Simulation summary

zinc-blende boron nitride, Cr dopant on a B site (Cr(B)), charge 0, spin 3/2, about C2v symmetry, nucleus: B with 4 N at 1.53 to 1.58 Å, 2.6 Å from the atom with the most spin, mean of 2 alike by PBEsol on HSE06 geometries => isotropic ¹¹B hyperfine coupling a 5.64 MHz, axial ¹¹B hyperfine coupling b (A∥ = a + 2b) 1.26 MHz, quadrupole coupling eQVzz/h of ¹¹B 0.23 MHz, net spin on the atom (in its Voronoi cell) 0.015 electrons